DFT results

## Sr3Al3Si2SbO14 (P321, no. 150), +1.5% biaxial strain in the (0001) plane
DFT (PBEsol) results
strain energy: 2.707 meV per atom
average in-plane normal stress (+ tensile, − compressive): 2.467 GPa